| crystal | system | method | remark | result |
|---|---|---|---|---|
| bare β-Si3N4(0001) | reaction WF5* → WF4* + F* (further dissociation; following WF6 → WF5* + F*; the grafted W is bonded to three N of the surface), 1.50 nm² cell | transition-state theory on HSE06-D3(BJ)//r²SCAN+rVV10 | not checked against measurements; the starting surface has a lower form | log10 of the rate constant of crossing the barrier in s⁻¹ (100 °C) 2.7; log10 of the rate constant of crossing the barrier in s⁻¹ (200 °C) 4.8; log10 of the rate constant of crossing the barrier in s⁻¹ (300 °C) 6.2; log10 of the rate constant of crossing the barrier in s⁻¹ (400 °C) 7.2 |
| hydroxylated (0001) surface of α-quartz SiO<sub>2</sub> with 9.7 geminal silanol groups nm⁻² | etch step (*O)SiF3 + HF(g) + iPrOH(g) → *OH + CH3(CH(CH3)(OH))(g) + SiF4(g) (HF breaking the last Si-O back bond, with iPrOH as the proton's relay; once the site has reacted with 1 HF), cell area 1.44 nm² | transition-state theory on ωB97M-V//r²SCAN+rVV10 | r2SCAN+rVV10 missed its lab check on barriers; the products lie above the transition state | log10 of the rate constant of crossing the barrier in s⁻¹ (from the adsorbed state, 25 °C) -7.6; log10 of the rate constant of crossing the barrier in s⁻¹ (from the adsorbed state, 250 °C) 0.2; log10 of the rate constant of crossing the barrier in s⁻¹ (from the adsorbed state, 600 °C) 4.5 |
| otherwise clean Si0.5Ge0.5(001)-2×1, strained to the lattice of Si (−2.0%) | reaction NH* → N* + H* (decomposition of an adsorbed fragment; the group's H moves to a surface Ge atom that is two bonds from its site) bridging the two atoms of one dimer (Si and Si), 2.36 nm² cell | transition-state theory on rev-vdW-DF2//r²SCAN+rVV10 | r2SCAN+rVV10 missed its lab check on barriers; one random arrangement of the alloy | log10 of the rate constant of crossing the barrier in s⁻¹ (400 °C) 0.9; log10 of the rate constant of crossing the barrier in s⁻¹ (600 °C) 3.7; log10 of the rate constant of crossing the barrier in s⁻¹ (800 °C) 5.4; log10 of the rate constant of crossing the barrier in s⁻¹ (1000 °C) 6.6 |
| amorphous Si<sub>2</sub>N<sub>2</sub>O terminated with 1.7 NH<sub>2</sub>, 3.4 OH and 3.4 NH groups per nm² | etch step (*NH)2(*O)Si(OH) + H2O(g) + H2O(g) → (*NH)2Si(OH)2 + *OH + H2O(g) (H2O breaking the Si-O back bond, with a second H2O as the proton's relay), Si site with initial bond lengths Si-O 1.62, 1.66 Å and Si-N 1.70, 1.73 Å, breaking the 1.66 Å bond, 1.18 nm² cell | transition-state theory on rev-vdW-DF2//r²SCAN+rVV10 | r2SCAN+rVV10 missed its lab check on barriers; its edge-sharing tetrahedra may be unusually reactive; one patch of a glass that a learned potential made; one site of one small amorphous model; the surface is metastable, as it has a lower form | log10 of the rate constant of crossing the barrier in s⁻¹ (from the adsorbed state, 25 °C) -24.3; log10 of the rate constant of crossing the barrier in s⁻¹ (from the adsorbed state, 250 °C) -8.9; log10 of the rate constant of crossing the barrier in s⁻¹ (from the adsorbed state, 600 °C) -0.7 |
| hydroxylated m-HfO<sub>2</sub>(001) with 7.6 bridging OH per nm² | reaction O-H* + O-Ti(OiPr)3* → (O)2Ti(OiPr)2* + iPrOH (later ligand exchange; following O-H* + Ti(OiPr)4 → O-Ti(OiPr)3* + iPrOH; the grafted Ti is bonded to two O and one OH of the surface), simulation cell of area 1.06 nm² | transition-state theory on r²SCAN+rVV10 | this method missed its lab check on barriers; the products lie above the transition state | log10 of the rate constant of crossing the barrier in s⁻¹ (100 °C) 4.6; log10 of the rate constant of crossing the barrier in s⁻¹ (200 °C) 6.4; log10 of the rate constant of crossing the barrier in s⁻¹ (300 °C) 7.6; log10 of the rate constant of crossing the barrier in s⁻¹ (400 °C) 8.4 |
| F-terminated Ge(100)-(2×1) (one F per dimer atom) | etch step (*Ge)2(*GeF)GeF + H2O(g) + H2O(g) → (*Ge)2(*GeF)Ge(OH) + HF(g) + H2O(g) (H2O replacing F, with a second H2O as the proton's relay), in-plane cell area of 1.28 nm² | transition-state theory on HSE06-D3(BJ)//r²SCAN+rVV10 with a CCSD(T) cluster correction | r2SCAN+rVV10 missed its lab check on barriers; the products lie above the transition state | log10 of the rate constant of crossing the barrier in s⁻¹ (from the adsorbed state, 25 °C) 4.5; log10 of the rate constant of crossing the barrier in s⁻¹ (from the adsorbed state, 250 °C) 7.6; log10 of the rate constant of crossing the barrier in s⁻¹ (from the adsorbed state, 600 °C) 9.2 |
| otherwise clean Si(001)-2×1 | reaction SiHCl2* → SiHCl* + Cl* (decomposition of an adsorbed fragment; the group's Cl moves to a surface Si atom that is bonded to its site, and its Si atom bonds to a surface Si atom that is bonded to its site) at neighbouring atoms of two dimers in one row (Si-SiHCl2 and Si-H), 2.36 nm² cell | transition-state theory on rev-vdW-DF2//r²SCAN+rVV10 | r2SCAN+rVV10 missed its lab check on barriers; the reference surface isn't in its lowest form; the reference surface relaxed to a lower form | log10 of the rate constant of crossing the barrier in s⁻¹ (400 °C) 7.2; log10 of the rate constant of crossing the barrier in s⁻¹ (600 °C) 8.5; log10 of the rate constant of crossing the barrier in s⁻¹ (800 °C) 9.3; log10 of the rate constant of crossing the barrier in s⁻¹ (1000 °C) 9.9 |
| hydroxylated α-Al<sub>2</sub>O<sub>3</sub>(0001) (15.3 bridging OH nm⁻²) | reaction O-AlMeCl* + H2O2 → O-AlCl(OMe)* + H2O (oxidant's insertion; following O-H* + AlMe2Cl → O-AlMeCl* + CH4; the grafted Al is bonded to one O and two OH of the surface), simulation cell of area 1.37 nm² | transition-state theory on r²SCAN+rVV10 | not checked against measurements; a structure isn't fully relaxed | log10 of the rate constant of crossing the barrier in s⁻¹ (from the adsorbed state, 300 °C) 8.4; log10 of the rate constant of crossing the barrier in s⁻¹ (from the adsorbed state, 400 °C) 9.1 |